Computed values

Compound	Symmetry	System	Theory	Remark	ρ0 [uOhm cm]	Concentration-normalised residual resistivity of the defects [μΩ cm per % of sites]
iridium (Ir)	Fm-3m	randomly placed Ag atoms on Ir sites, mean over directions with stationary atoms, 5.8 defects for every 100 sites of the host lattice	LDA + Kubo-Greenwood on PBEsol geometries	-	18.6	3.2
titanium disilicide (TiSi2)	Fddd	randomly placed Mg atoms on Ti sites, c = 2.9/100 per lattice site, or 9% relative to Ti sites only, static ions, directional average	r2SCAN + Kubo-Greenwood on PBEsol geometries	-	72.5	25
Ta	Im-3m	randomly placed Ti atoms on Ta sites, 12.0 per 100 lattice sites, atoms at rest, averaged over directions	PBEsol + Kubo-Greenwood	spin-orbit coupling, which is left out, would probably raise it	7.5	0.62